Computed values

Q: What does GGA-PBEsol give for ZrRb2Br6(1 1 1) (Fm-3m, no. 225) (6.1 Å thick film)?
A: The electron affinity is 3.5 eV.

Q: What does GAM give for AlKFr2Cl6(1 1 0) (Fm-3m, no. 225) (15.0 Å thick film)?
A: The electron affinity is 2.2 eV.